Crystal	Symmetry	Functional	Result	observed
rhombohedral F₆IK	No. 148	vdW-DF3-opt2	density 3.75 g/cm³; energy above competing phases -12 meV/atom	-
tetragonal Hf₂TaTe₂	No. 139	r2SCAN+rVV10	density 11.07 g/cm³; energy above competing phases 10 meV/atom; cohesive energy 5.99 eV/atom; states at Fermi level 0.38 per eV per atom	-
monoclinic HO₂Sm	No. 4	r²SCAN	density 6.36 g/cm³; energy above competing phases -27 meV/atom	-
Zr3InH	Pm-3m	r²SCAN	density 7.18 g/cm³; energy above competing phases -14 meV/atom; cohesive energy 4.79 eV/atom; states at Fermi level 0.68 per eV per atom	-
hexagonal CCoRe	No. 186	r²SCAN	density 13.53 g/cm³; energy above competing phases 311 meV/atom; cohesive energy 6.36 eV/atom; states at Fermi level 0.40 per eV per atom	-
monoclinic Nb₂O₈ScTb	No. 3	GGA-PBEsol	density 6.18 g/cm³	-
triclinic AlNaO₈Si₃	No. 2	r²SCAN	density 2.63 g/cm³; energy above competing phases -4 meV/atom; cohesive energy 6.20 eV/atom	density 2.62 g/cm³ (high-temperature albite)
orthorhombic CaNaO₄V	No. 63	r²SCAN	density 3.05 g/cm³; energy above competing phases 13 meV/atom; cohesive energy 5.59 eV/atom	-
CsRbF2	Fm-3m	r²SCAN	density 4.90 g/cm³; energy above competing phases 75 meV/atom; cohesive energy 3.58 eV/atom	-
rhombohedral AgPSb₃Sn₅	No. 160	r2SCAN+rVV10	density 6.95 g/cm³; energy above competing phases 70 meV/atom; cohesive energy 3.17 eV/atom; states at Fermi level 0.26 per eV per atom	-
tetragonal H₄NbSc	No. 123	r²SCAN	density 4.73 g/cm³; energy above competing phases 18 meV/atom; cohesive energy 3.81 eV/atom; states at Fermi level 0.33 per eV per atom	-
tetragonal Al₂As₄MgSi	No. 82	r2SCAN+rVV10	density 3.67 g/cm³; energy above competing phases 35 meV/atom; cohesive energy 3.77 eV/atom	-
hexagonal P₅ReW₄	No. 187	r²SCAN	density 12.44 g/cm³; cohesive energy 5.99 eV/atom; states at Fermi level 0.357 per eV per atom	-
orthorhombic CaMgPt	No. 62	r²SCAN	density 6.64 g/cm³; energy above competing phases -48 meV/atom; cohesive energy 4.03 eV/atom; states at Fermi level 0.34 per eV per atom	-
AgNbO3	Pm-3m	r²SCAN	density 6.65 g/cm³; energy above competing phases 45 meV/atom; cohesive energy 5.62 eV/atom	AgNbO3 (perovskite type): density 6.782 g/cm³ (X-ray cell volume)
monoclinic Li₂SO₄·H₂O	No. 4	r²SCAN	density 2.08 g/cm³; energy above competing phases -2 meV/atom; cohesive energy 4.24 eV/atom	density 2.06 g/cm³ (monoclinic)
cubic RuSbTcTi	No. 216	r2SCAN+rVV10	density 9.51 g/cm³; energy above competing phases 583 meV/atom; cohesive energy 5.21 eV/atom; states at Fermi level 0.91 per eV per atom	-
tetragonal Mo₃Si₄	No. 139	r2SCAN+rVV10	density 6.97 g/cm³; cohesive energy 5.54 eV/atom; states at Fermi level 0.623 per eV per atom	-
hexagonal KLiTe	No. 187	r2SCAN+rVV10	density 3.07 g/cm³; energy above competing phases 75 meV/atom; cohesive energy 2.87 eV/atom	-
As3O3Br3	P31m	r2SCAN+D4	density 3.45 g/cm³; energy above competing phases 71 meV/atom	-
monoclinic CaPdSi	No. 14	r2SCAN+rVV10	density 5.00 g/cm³; energy above competing phases 6 meV/atom; cohesive energy 4.64 eV/atom; states at Fermi level 0.38 per eV per atom	-
KAuBr3	C2/m	r2SCAN+rVV10	density 5.04 g/cm³; energy above competing phases 11 meV/atom; cohesive energy 2.76 eV/atom	-
cubic AsLa₄P₃	No. 221	r2SCAN+rVV10	density 5.34 g/cm³; energy above competing phases 4 meV/atom; cohesive energy 5.64 eV/atom	-
orthorhombic BaNi₂Si	No. 59	r²SCAN	density 5.95 g/cm³; energy above competing phases -43 meV/atom; cohesive energy 4.47 eV/atom; states at Fermi level 0.41 per eV per atom	-
orthorhombic O₅PTa	No. 33	r²SCAN	density 4.77 g/cm³; energy above competing phases -174 meV/atom; cohesive energy 6.46 eV/atom	-
monoclinic CrF₄Li₅Ni₂O₄	No. 12	r2SCAN+U	density 4.15 g/cm³; energy above competing phases 48 meV/atom	-
hexagonal Cl₂FI	No. 178	rev-vdW-DF2	density 3.27 g/cm³; energy above competing phases 63 meV/atom	-
orthorhombic O₇SeTe₂	No. 31	r2SCAN+D4	density 4.86 g/cm³; energy above competing phases 32 meV/atom	density 4.85 g/cm³ (X-ray diffraction)
monoclinic HOTl	No. 4	r2SCAN+rVV10	density 7.71 g/cm³; energy above competing phases -4 meV/atom; cohesive energy 3.40 eV/atom	HOTl (phase not stated): density 7.44 g/cm³ (298 K)
orthorhombic OsS₂	No. 58	r²SCAN	density 9.06 g/cm³; energy above competing phases 27 meV/atom; cohesive energy 5.15 eV/atom	OsS2 (Pa-3): cohesive energy 5.19 eV per atom; OsS2 (cubic, Pa-3): density 9.47 g/cm³
LiRu2As	Fm-3m	r²SCAN	density 9.42 g/cm³; energy above competing phases 243 meV/atom; cohesive energy 4.46 eV/atom; states at Fermi level 0.77 per eV per atom	-
LiAgGa2S4	I-4	r²SCAN	density 3.82 g/cm³; energy above competing phases -1 meV/atom; cohesive energy 3.66 eV/atom	-